Calculated properties

Within DFT-r2SCAN, Rh5PtNi4 (No. 156) (-3.6% uniaxial strain along [0001]) is found to have a total magnetic moment per atom of 0.56 μB per atom.

Within DFT (LDA), CoNi3 (No. 187) (+1% biaxial strain in the (0001) plane) is found to have an atomic volume of 10.2 Å3/atom.

La5SeP4 (No. 166) was studied in DFT-HSE06, where its enthalpy of formation equals -1.93 eV per atom.

Within PET-MAD-S 1.6 (machine-learned potential), InBi3Se2Te4 (No. 44) is found to have an enthalpy of formation of -0.15 eV per atom.

Sc4AsTeSeS (No. 74) (Imma order with 100% unlike pairs) was studied in MACE-MPA-0 (machine-learned potential), where its atomic volume equals 20.9 Å3/atom.

SiSn (Pm-3m) was studied in DFT-r2SCAN, where its crystallographic density D_x equals 5.764 g/cm3, its average nearest-neighbour interatomic distance equals 3.017 Å, its unit cell dimension a equals 3.484 Å and its shortest distance between tin and a neighbouring atom equals 3.017 Å.

Within DFT-r2SCAN, Cd2SnSiAs2Sb2 (No. 1) is found to have a crystallographic density D_x of 5.426 g/cm3, an average nearest-neighbour interatomic distance of 2.537 Å, a unit cell dimension a of 6.245 Å, a b of 6.252 Å, a c-axis lattice parameter of 7.378 Å and an average nearest-neighbor distance at the 4-coordinate Si site of 2.486 Å.

Within DFT (LDA), a two-dimensional structure of ScSb3Se4Te2 (+3% uniaxial strain in its plane, at right angles to a shortest lattice vector, other dimensions held) (remark: doubtful) is found to have a VBM depth below vacuum of 5.90 eV.

ReNiSn (No. 216) (on the lattice of MnNiSn) was studied in MS-PBEl, where its N(E) within ~0.2 eV of E_F equals 0.868 states/eV per atom, its mean magnitude of the group velocity on the Fermi surface equals 3.010 10⁵ m/s, its spin polarization ratio near the Fermi energy equals -33.01 % and its maximum local spin moment equals 1.758 Bohr magnetons.

Within GFN1-xTB (tight binding), WIr7 (Fm-3m) is found to have a min. optical phonon freq. at Γ (imag. as negative) of 62.20 1/cm.

Within BLYP, TiWAs2 (No. 26) is found to have a N(E) within ~0.2 eV of E_F of 0.407 states/eV per atom.

Within DFT-PBEsol, Ta4Rh (No. 87) (+3% biaxial strain in the (001) plane, other dimensions held) is found to have a N(E) within ~0.2 eV of E_F of 0.787 states/eV per atom, a ΔE vs. the undeformed cell of 43.64 meV/atom and a mean in-plane normal stress in the tension-positive convention of 13.09 GPa.

Within N12, LiVPtZn (No. 216) is found to have an enthalpy of formation of -0.33 eV per atom.

Mn2FeAl5 (No. 38) was studied in PBEsol+DMFT, where its maximum PM-phase persistent d-shell moment equals 2.287 Bohr magnetons and its largest instantaneous d-shell moment m_inst equals 2.755 Bohr magnetons.

Zn8Ge (No. 139) was studied in DFT-PBEsol, where its atomic volume equals 14.7 Å3/atom.

LaNiAs2 (No. 129) (+2% biaxial strain in the (001) plane) was studied in PET-MAD-S 1.6 (machine-learned potential), where its ΔE vs. the undeformed cell equals 4.359 meV/atom and its mean in-plane normal stress in the tension-positive convention equals 1.678 GPa.

Within rev-vdW-DF2, NbZr3Se6Te2 (No. 156) is found to have a N(E) within ~0.4 eV of E_F of 0.601 states/eV per atom.

Within GW (G₀W₀@r²SCAN), a two-dimensional structure of WMoS3Se is found to have a calculated minimum direct band gap of 2.622 eV.

Ga7AlSe8 (No. 156) was studied in rVV10, where its G_Hill equals 17.35 GPa, its Hill Young's modulus E_H equals 43.91 GPa, its elastic constant C11 equals 86.62 GPa, its elastic constant C12 equals 24.03 GPa and its elastic constant C13 equals 11.74 GPa.

Ca5Mg4Al (No. 123) was studied in r²SCAN+SOC, where its N(E) within ~0.2 eV of E_F equals 0.686 states/eV per atom.

CdMn2O4 (cadmium manganite) (No. 74) was studied in HSE03, where its K_0 equals 135 GPa.

Within DFT-PBEsol, Y2ZrCu6 (No. 191) is found to have an atomic volume of 16.6 Å3/atom.

Within DFT-r2SCAN, Nb3VSi2Sn2 (P-6m2) (remark: doubtful) is found to have a N(E) within ~0.4 eV of E_F of 0.415 states/eV per atom.

Co2NiCu3Sn2 (No. 6) (-1% uniaxial strain along [001]) was studied in DFT-PBEsol, where its atomic volume equals 13.0 Å3/atom.